Within DFT (r2SCAN), H_i near the HfO₂/GaN(0001) interface (Ga-face (0001) GaN/amorphous HfO₂ interface 1, 1.0 Å on the a-HfO₂ side, bonded to 1 O in charge state +1, to 2 Hf in charge state -1) (remark: one site in one model; one charge is only metastable; the H stays a proton, with its electrons on the stack's own atoms; the same calculation in HSE06 missed its lab check) is found to have a transition level above valence band of GaN (+1/0) of 3.19 eV. Within hybrid DFT (HSE06), a Ga dangling bond (backed by three N) with added SH near the interface of Al2SiO5 on GaN(0001) (0.8 Å from the Al₂SiO₅/Ga-face GaN(0001) interface (interface 1), on the GaN side) (remark: one site in one model; a lower structure may be missing; the passivant also bonds to other atoms; a nearby site is lower; a lower state of another sort isn't counted; includes a wider rearrangement of the stack; its depth differs with its charge; this method missed its lab check) is found to have a transition level above valence band of GaN (+2/0) of 1.87 eV. Within TASK, an N vacancy near the interface of Si3N4 on the polar faces of GaN (1.8 Å into the amorphous Si3N4 from interface 2, the N face, (000-1), of GaN against Si3N4, at a site bonded to 3 Si) (remark: one site in one model; the glass itself may hold the carrier; the same calculation in HSE06 missed its lab check) is found to have a transition level above valence band of GaN (+3/+2) of 0.60 eV. Within TASK, the N_O substitutional defect near the SiO₂/GaN interface, polar-face model (2.0 Angstrom into the amorphous SiO₂ layer from interface 2, the N-face (0001̄) GaN/SiO₂ interface, site bonded to 1 Ga, 1 Si) (remark: one site in one model; the same calculation in HSE06 missed its lab check) is found to have a transition level above valence band of GaN (+2/+1) of 0.19 eV, a transition level above valence band of GaN (+1/0) of 0.69 eV and a transition level above valence band of GaN (0/-1) of 1.62 eV. Within DFT (r2SCAN), a V_N–H complex near the Al₂O₃/GaN(0001) interface (4.1 Å from the Al₂O₃/Ga-face GaN(0001) interface (interface 1), on the GaN side) (remark: one site in one model; the passivant doesn't stay bonded at the defect; the same calculation in HSE06 missed its lab check) is found to have a transition level above valence band of GaN (+2/0) of 1.58 eV.